First-principles data

* Cs2Mg2Zn6As3P3 (C2, No. 5), C2 ordering, 67% unlike pairs: PET-OMat-S (machine-learned potential) total energy minus that of the C2 configuration in which 73% of pairs are unlike -0.041 meV/atom